Computed values

r²SCAN predicts that a freestanding 1.86-nm-thick (110)-oriented thin film of RuSi (ruthenium monosilicide) (space group Pm-3m) (9 atomic layers) (remark: this method missed its lab check on elements' work functions) has a workfunction ϕ of 4.96 eV.
r²SCAN gives a freestanding 0.43-nm-thick (100)-oriented thin film of W2N (ditungsten nitride) (space group I4_1/amd) (2 atomic layers) (remark: this method missed its lab check on elements' work functions) a workfunction ϕ of 4.25 eV.
r²SCAN predicts that a freestanding 0.41-nm-thick (112)-oriented thin film of Pt2Si (diplatinum silicide) (space group I4/mmm) (2 atomic layers) (remark: this method missed its lab check on elements' work functions) has a workfunction ϕ of 5.46 eV.
rev-vdW-DF2 gives single Sc atom on free-standing monolayer 1H-TaS2 with one S of the top layer substituted by O (where it lands from above, in a periodic sheet of 48 atoms) an electron work function at the surface on the atom's side of 5.09 eV.
RPBE on rescaled r2SCAN geometries predicts that a free-standing [0001] nanowire (d = 0.61 nm) of Cu2Al3 (space group P-3m1) (10 atoms per repeat, as Al6Cu4) (remark: this method missed its lab check on elements' work functions; partly reconstructed from the ideal cut; counted from a Fermi level inside its gap) has a workfunction ϕ of 4.14 eV.
r²SCAN predicts that a freestanding 1.18-nm-thick (110)-oriented thin film of HfSi2 (hafnium disilicide) (space group Cmcm) (20 atomic layers, both faces Si-terminated and cut 0.38 Å above the next Si layer) (remark: this method missed its lab check on elements' work functions) has a workfunction ϕ of 4.97 eV.
r²SCAN gives a freestanding 1.03-nm-thick (100)-oriented thin film of OsSi (osmium monosilicide) (space group Pm-3m) (7 atomic layers, both faces Si-terminated) (remark: this method missed its lab check on elements' work functions; magnetic here, unlike the bulk, perhaps spuriously) a workfunction ϕ of 5.19 eV.
PBEsol on rescaled r2SCAN geometries predicts that a free-standing 1.1 nm thick (100) film of CuAl2 (space group I4/mcm) (11 atomic layers, both faces Al-terminated and cut 1.09 Å above the next Al layer, with 3.5 H atoms/nm² adsorbed in an ordered layer on the top face) (remark: this method missed its lab check on elements' work functions; partly reconstructed from the ideal cut) has a WF (avg. of top and bottom faces) of 4.58 eV.
r²SCAN gives a freestanding 0.71-nm-thick (111)-oriented thin film of Au (gold) (space group Fm-3m) (3 atomic layers, with 6.8 N atoms/nm² adsorbed in an ordered layer on the top face) (remark: this method missed its lab check on elements' work functions; the adsorbed layer is unstable against desorbing as molecules) a WF (avg. of top and bottom faces) of 5.64 eV.
r²SCAN predicts that a free-standing [111] nanowire (d = 1 nm) of ScAl (space group Pm-3m) (24 atoms per repeat, as Al12Sc12) (remark: this method missed its lab check on elements' work functions; partly reconstructed from the ideal cut; magnetic here, unlike the bulk, perhaps spuriously; counted from a Fermi level inside its gap) has a workfunction ϕ of 3.52 eV.
rev-vdW-DF2 gives a cyclopentadienyl overlayer on NiAl(100) (Al-terminated) (1.0 nm² cell) an electron work function at a surface coverage of 1.0 nm⁻² of 3.96 eV, a mean Bader partial charge summed over each adsorbate, at 1.0 adsorbates per square nanometer of -2.03 e, an electron work function at a surface coverage of 2.0 nm⁻² of 3.78 eV, a mean Bader partial charge summed over each adsorbate, at 2.0 adsorbates per square nanometer of -2.04 e, an electron work function at a surface coverage of 3.0 nm⁻² of 3.68 eV and a mean Bader partial charge summed over each adsorbate, at 3.0 adsorbates per square nanometer of -2.04 e.
r²SCAN predicts that a freestanding 1.12-nm-thick (0001)-oriented thin film of Re (rhenium) (space group P6_3/mmc) (5 atomic layers) (remark: this method missed its lab check on elements' work functions) has a workfunction ϕ of 5.06 eV.
RPBE//r2SCAN+rVV10 predicts that Cl/Ir(100) with 10.2 Cl atoms nm⁻² adsorbed on the originally clean surface (1.18 nm² cell) (remark: r2SCAN+rVV10 missed its lab check on level shifts) has a vacuum level relative to the Fermi level of 5.47 eV and a work function shift with respect to the unmodified surface of 0.07 eV.
RPBE on rescaled r2SCAN geometries predicts that a freestanding 1.77-nm-thick (111)-oriented thin film of CoSi (cobalt monosilicide) (space group P2_13) (28 atomic layers, unlike faces with the top one Co-terminated and cut 0.71 Å above the next Si layer) (remark: this method missed its lab check on elements' work functions) has a WF (avg. of top and bottom faces) of 4.70 eV.
RPBE on rescaled PBEsol geometries predicts that a free-standing 0.79 nm thick (0001) film of Co (space group P63/mmc) (4 atomic layers, with 9.6 O atoms/nm² adsorbed in an ordered layer on the top face) (remark: this method missed its lab check on elements' work functions) has a WF (avg. of top and bottom faces) of 5.34 eV.
RPBE on rescaled r2SCAN geometries predicts that a freestanding 0.87-nm-thick (111)-oriented thin film of TiSi2 (titanium disilicide) (space group Fddd) (with a the shortest axis and c the longest, 14 atomic layers, both faces Si-terminated and cut 0.28 Å above the next Si layer, with 4.4 O atoms/nm² adsorbed in an ordered layer on the top face) (remark: this method missed its lab check on elements' work functions; partly reconstructed from the ideal cut) has a WF (avg. of top and bottom faces) of 4.96 eV.
rev-vdW-DF2//r2SCAN+rVV10 gives the clean W(100) surface (0.80 nm² cell) (remark: r2SCAN+rVV10's magnetism here may be an artefact) a vacuum level relative to the Fermi level of 4.57 eV.
RPBE on rescaled r2SCAN geometries predicts that a free-standing 1.75 nm thick (001) film of TiSi (space group Pnma) (28 atomic layers, both faces Si/Ti-terminated and cut 1.13 Å above the next Si/Ti layer) (remark: this method missed its lab check on elements' work functions) has a workfunction ϕ of 3.78 eV.
RPBE//r2SCAN+rVV10 predicts that H/Ru(10-10) with 8.7 H atoms nm⁻² adsorbed on the originally clean surface (0.92 nm² cell) (remark: its electronic state is in doubt; r2SCAN+rVV10 missed its lab check on level shifts; r2SCAN+rVV10's magnetism here may be an artefact) has a vacuum level relative to the Fermi level of 5.40 eV and a work function shift with respect to the unmodified surface of 0.84 eV.
r²SCAN gives a freestanding 3.01-nm-thick (11-20)-oriented thin film of Os (osmium) (space group P6_3/mmc) (22 atomic layers) (remark: this method missed its lab check on elements' work functions; magnetic here, unlike the bulk, perhaps spuriously) a workfunction ϕ of 4.78 eV.
r2SCAN+rVV10 gives initially bare Cu(100), after adsorbing 23.7 F per nm² (1.01 nm² cell) (remark: a rebuilt layer, which a real surface needn't reach; this method missed its lab check on level shifts) a vacuum level relative to the Fermi level of 6.37 eV and a work function shift with respect to the unmodified surface of 1.78 eV.
RPBE on rescaled r2SCAN geometries gives a free-standing [110] nanowire (d = 0.56 nm) of Al3Zr (zirconium trialuminide) (space group I4/mmm) (D023 structure, 8 atoms per repeat, as Al6Zr2) (remark: this method missed its lab check on elements' work functions; partly reconstructed from the ideal cut) a workfunction ϕ of 3.50 eV.
RPBE on rescaled r2SCAN geometries predicts that a free-standing 1.18 nm thick (111) film of Mo (space group Im-3m) (13 atomic layers, with 5.8 N atoms/nm² adsorbed in an ordered layer on the top face) (remark: this method missed its lab check on elements' work functions) has a WF (avg. of top and bottom faces) of 3.85 eV.
PBEsol on rescaled r2SCAN geometries gives a freestanding 1.96-nm-thick (111)-oriented thin film of Al2Sc (space group Fd-3m) (17 atomic layers, both faces Al-terminated and cut 1.64 Å above the next Sc layer) (remark: this method missed its lab check on elements' work functions) a workfunction ϕ of 4.36 eV.